Simulation summary

Co₁₇Ni₁₂(100) slab (I4̄3m)
functional: DFT (r2SCAN)
surface energy σ: 2.26 J m-2

PdCdSb (F-43m), (111) surface
functional: DFT (r2SCAN)
surface energy σ: 0.74 J m-2

ZrP (Fm-3m), (100) surface
functional: DFT (r2SCAN)
surface energy σ: 0.79 J m-2

NiTi₇(CO₃)₁₆(11̄0) slab (P1̄), treated as non-magnetic
functional: DFT (r2SCAN)
remark: perhaps lowered by a distortion
surface energy σ: 0.68 J m-2

DyPaO₄(213) slab (I4₁/amd)
functional: DFT (r2SCAN)
surface energy σ: 1.20 J m-2

CaNb2O6 (Pbcn), (311) surface
functional: DFT (r2SCAN)
surface energy σ: 0.98 J m-2

Fe₂Ni₅Ga(012) slab (Fmmm)
functional: DFT (r2SCAN)
surface energy σ: 2.01 J m-2

La₃BiO₆(112̄3) slab (R3̄)
functional: DFT (r2SCAN)
surface energy σ: 0.74 J m-2

BaBr₄(011) slab (P1̄)
functional: r²SCAN+rVV10
surface energy σ: 0.24 J m-2

layered perovskite strontium orthotitanate(110) slab
functional: DFT (r2SCAN)
surface energy σ: 1.00 J m-2

La₃Ni(011) slab (Pnma)
functional: DFT (r2SCAN)
surface energy σ: 0.80 J m-2

ZnBe₂Te₃(010) slab (Cc)
functional: DFT (r2SCAN)
surface energy σ: 0.38 J m-2

post-perovskite NaIrO₃(010) slab
functional: DFT (r2SCAN)
surface energy σ: 0.74 J m-2

Li₃DyPd₈Sn₄(100) slab (P4/mmm)
functional: DFT (r2SCAN)
surface energy σ: 0.94 J m-2

Er5Tl3 (I4/mcm), (100) surface
functional: r²SCAN+rVV10
surface energy σ: 1.31 J m-2

Sc₂O(011̄2) slab (P3̄m1)
functional: DFT (r2SCAN)
surface energy σ: 1.35 J m-2

K₂PbIn₂O₆(131) slab (C2/m)
functional: DFT (r2SCAN)
surface energy σ: 0.63 J m-2

CaMg₂Sb₂(101̄2) slab (P3̄m1)
functional: DFT (r2SCAN)
surface energy σ: 0.62 J m-2

ThRu₃Si₂(112̄1) slab (P6/mmm)
functional: DFT-PBEsol
surface energy σ: 2.03 J m-2

Hf₅Sn₂(311̄) slab (C2/m)
functional: DFT (r2SCAN)
surface energy σ: 1.48 J m-2

InGaAl2O6 (Pna21), (112) surface
functional: DFT (r2SCAN)
surface energy σ: 1.45 J m-2

CuTiTe₂(101̄) slab (P2₁/m)
functional: DFT (r2SCAN)
surface energy σ: 0.22 J m-2

VSe₂I₂(111) slab (C2/m)
functional: r²SCAN+D4
surface energy σ: 0.16 J m-2

tetragonal diiron boride(111) slab
functional: RPBE
surface energy σ: 2.53 J m-2